Sr3GeO5 (space group #108), (1 0 0) face
functional: DFT-r2SCAN
ionisation energy: 2.34 eV

CaLiP (space group #62), (2 1 0) face
functional: r2SCAN+U
ionisation energy: 4.26 eV

Tm3CrO6 (space group R-3), (21-31) surface
functional: DFT-r2SCAN
remark: 4f levels left out
ionisation energy: 4.46 eV

PbZnBa (space group #194), (11-24) face
functional: r2SCAN+rVV10
ionisation energy: 3.42 eV

Cu6TaNbTe8 (space group P-4m2), (110) surface
functional: r2SCAN+rVV10
ionisation energy: 4.55 eV

sulvanite-type NbCu3Te4, (1 0 0) face
functional: DFT-r2SCAN
ionisation energy: 4.55 eV

Zn2CdMgSe4 (space group #121), (1 0 2) face
functional: r2SCAN+rVV10
ionisation energy: 6.09 eV

hexagonal La2O2S (space group P-3m1), (01-11) surface
functional: DFT-r2SCAN
ionisation energy: 4.99 eV